{"compound": "CaIrO₄", "space_group": "P2₁/c", "system": "Pt dopant on an Ir site, 1 in 4", "method": "r2SCAN meta-GGA", "lattice parameter along the a axis [Å]": 5.419, "b lattice parameter [Å]": 5.144, "unit-cell parameter c [Å]": 5.119, "avg. dopant–NN distance (6 neighbors) [Å]": 1.983, "change in average atomic volume [%]": 0.369}
{"compound": "magnesium zirconate (MgZrO₃)", "space_group": "R3̄", "method": "HSE06 hybrid DFT", "lattice parameter along the a axis [Å]": 5.328, "unit-cell parameter c [Å]": 14.11, "density [g/cm³]": 4.696, "mean nearest-neighbor separation [Å]": 2.037, "min. internuclear distance [Å]": 2.023}
{"compound": "Y₄PSe₂S", "space_group": "P2/m", "system": "Cl dopant on a S site, 1 in 4", "method": "r2SCAN meta-GGA", "lattice parameter along the a axis [Å]": 6.941, "b lattice parameter [Å]": 4.004, "unit-cell parameter c [Å]": 7.033, "avg. dopant–NN distance (6 neighbors) [Å]": 2.907, "change in average atomic volume [%]": 0.273}
{"compound": "ordered In₀.₅Ga₀.₅P₀.₇₅Sb₀.₂₅", "space_group": "Pm", "system": "Se dopant on a Sb site, 1 in 4", "method": "r2SCAN meta-GGA", "lattice parameter along the a axis [Å]": 7.151, "b lattice parameter [Å]": 4.116, "unit-cell parameter c [Å]": 7.187, "avg. dopant–NN distance (4 neighbors) [Å]": 2.632, "change in average atomic volume [%]": -0.763}
{"compound": "UGa₃", "space_group": "Pm3̄m", "method": "DFT (PBEsol)", "lattice parameter along the a axis [Å]": 4.198, "experiment": "a = 4.26 Å (AuCu3 type, given as U-U distance)"}
{"compound": "ordered W₀.₄Mo₀.₆S₀.₄Se₁.₆", "system": "atomically thin sheet", "method": "DFT (PBEsol)", "lattice parameter along the a axis [Å]": 3.244, "b lattice parameter [Å]": 28.05, "vertical distance between the top and bottom atoms [Å]": 3.533}
{"compound": "SrCaZnAs2", "space_group": "Cmc21", "system": "Sb substituting for As (6-fold site), 1 in 12", "method": "r2SCAN meta-GGA", "lattice parameter along the a axis [Å]": 4.300, "b lattice parameter [Å]": 16.81, "unit-cell parameter c [Å]": 7.037, "avg. dopant–NN distance (2 neighbors) [Å]": 2.673, "change in average atomic volume [%]": 1.359}
{"compound": "CaPd₃Si₂", "space_group": "Imm2", "system": "Y dopant on a Ca site (site 2 of 2), 1 in 6", "method": "DFT (PBEsol)", "lattice parameter along the a axis [Å]": 7.158, "b lattice parameter [Å]": 9.781, "unit-cell parameter c [Å]": 5.626, "avg. dopant–NN distance (20 neighbors) [Å]": 3.333, "change in average atomic volume [%]": -0.257}